First-principles data

DFT-r2SCAN run on Ho(SeO3)Cl (space group Pnma) finished: average on-site harmonic force constant for holmium = 222 N/m, average on-site harmonic force constant for selenium = 548 N/m, average on-site harmonic force constant for chlorine = 56 N/m, average on-site harmonic force constant for oxygen = 242 N/m